Calculated properties

* gaseous TaOCl2, name: dichlorooxotantalum: binary-encounter-Bethe (BEB) theory on G0W0 levels//ωB97X-D3(BJ) (remark: not checked against measurements) total ionisation cross section σ_ion for 10 eV electrons 0.0685 Å², total ionisation cross section σ_ion for 12 eV electrons 0.237 Å², total ionisation cross section σ_ion for 15 eV electrons 1.64 Å², total ionisation cross section σ_ion for 20 eV electrons 4.70 Å², total ionisation cross section σ_ion for 30 eV electrons 8.61 Å², total ionisation cross section σ_ion for 50 eV electrons 11.7 Å²
* Cu adatom on single-layer 1T-ZrS2: HSE06+D3(BJ)//r2SCAN+rVV10 (remark: the same calculation in r2SCAN+rVV10 missed its lab check on metal adatoms; the program warned about an electronic state; may depend on the cell and k-mesh) adatom binding energy relative to the free atom (negative = bound) -2.757 eV
* rhodium monosilicide (space group Pnma), vacancy-assisted cobalt migration, on Rh's site, paired with a vacancy of Rh, axes b < a < c: r²SCAN (remark: not checked against measurements) E_b(solute–vacancy), with E_b > 0 for attraction 0.15 eV
* one B atom on free-standing pristine monolayer 1H-WSe2, at the transition state for passing through: r2SCAN+rVV10 (remark: bonds of the sheet break open; the top is no saddle, but the path's highest minimum) sheet distortion energy ΔE_dist 1.84 eV, total magnetization 1 μ_B
* In-Zn-O in the amorphous phase (In:Zn at. ratio 1:5), H atom (neighbours Zn at 1.76 Å (which has 2 O), Zn at 1.78 Å (4 O), Zn at 2.12 Å (4 O); nearest O at 2.55 and 2.62 Å) at an O vacancy with one H 2.7 Å away (charge -1; as H on metal; the missing O was bonded to 4 Zn; the metals nearest to the vacant site are Zn at 1.6 Å, Zn at 1.7 Å, Zn at 1.7 Å, Zn at 2.8 Å and Zn at 3.1 Å): HSE06 on r2SCAN geometries (remark: such values missed their lab check, which had only other elements; a learned potential made the glass; metals trap two of the electrons, and in HSE06 such forms are almost never as stable as charge +1) nuclear quadrupole coupling constant C_Q of ²H -0.037 MHz, electric-field-gradient (EFG) asymmetry η 0.51
* HfO2 on (001)-oriented Ge, Ge atom (bonded to 1 P at 2.40 Å and 3 Ge at 2.44 to 2.47 Å; bonded to the added P; 1.9 Å into the Ge from the interface) at a Ge dangling bond (backed by two Ge and one O) with P in place of the Ge (charge 0; 0.3 Å into the Ge from the interface) in a stack: HSE06 (remark: one small model of the interface; includes a wider rearrangement of the stack) IAO partial charge on Ge in the ground state -0.06 e
* rutile titania, Tc_{Ti}, net spin 0 μB at charge +3 and 1 μB at charge +2: HISS (remark: depends on the cell's size; this method missed its lab check) charge-state transition level (3+/2+) referenced to the VBM 1.11 eV, charge-state transition level (3+/2+) under the CBM 3.05 eV
* gaseous ZnEt2(NCMe), name: (acetonitrile)diethylzinc: G0W0@ωB97X-D3(BJ)//ωB97X-D3(BJ) (remark: not checked against measurements) binding energy of the occupied level numbered 14 from the HOMO, degenerate sets counted once 15.4 eV, binding energy of the occupied level numbered 15 from the HOMO, degenerate sets counted once 15.7 eV, binding energy of the occupied level numbered 16 from the HOMO, degenerate sets counted once 16.7 eV, binding energy of the occupied level numbered 17 from the HOMO, degenerate sets counted once 18.1 eV, binding energy of the occupied level numbered 18 from the HOMO, degenerate sets counted once 19.0 eV, binding energy of the occupied level numbered 19 from the HOMO, degenerate sets counted once 19.2 eV
* adsorbate-free Ru(0001), band of the antisymmetric Ru-C stretch of CH2 bonded to three Ru (the lower in wavenumber of 2 such; one mode per cell) at the reacting site after the step Me* → CH2* + H* (earlier: Me is adsorbed alone), 1.0 nm² cell: PBEsol (remark: not checked against measurements; the product may have lower forms) infrared band strength per cell for out-of-plane polarisation 0.1 km/mol
* InAlP2 (space group P-4m2), O on P's site: r²SCAN Bader charge on O for defect charge state q = +1 -1.66 e, Bader charge on O for defect charge state q = -1 -1.72 e
* a-InGaZnO4 at a low density of 4.75 g/cm³, O atom (bonded to 1 In, 1 Ga and 2 Zn; 3.07 Å from the defect) at an O vacancy holding one H (charge -1; as H on metal; the missing O was bonded to 3 In; nearest metals In at 1.7 Å, In at 1.7 Å, In at 2.2 Å, Zn at 3.1 Å and Zn at 3.3 Å): LAK on r2SCAN geometries (remark: such values missed their lab check; a learned potential made the glass; it may ionize in a larger cell; metals trap two of the electrons, and in HSE06 such forms are almost never as stable as charge +1; the sign means little, as η is near 1) electric quadrupole coupling constant C_Q of the O-17 nucleus 3.22 MHz
* interstitial H near the interface of Al2O3 on cation-terminated In0.5Ga0.5As(001), 0.4 Å into the amorphous Al2O3 from interface 1, the upper cation-terminated (001) face of In0.5Ga0.5As against Al2O3, bonded to 1 O at charge +1, bonded to 1 In at charge -1: HSE06 (remark: one site in one model) total spin magnetization in charge state -1 0.00 μ_B, d(H–In), shortest bond of the H atom, q = -1 1.729 Å, net atomic charge on the H atom from IAO population analysis, charge state -1 -0.15 e